DFT results

With PBEsol, we obtain for Ge segregated at the Σ9 (114)[1-10] symmetric tilt grain boundary in bcc Mo (one solute per 0.84 nm² of boundary area) (remark: the same calculation in r2SCAN missed its lab check) a min E_seg vs. substitutional solute in bulk Mo (E_seg < 0: segregation favored) of -1.06 eV.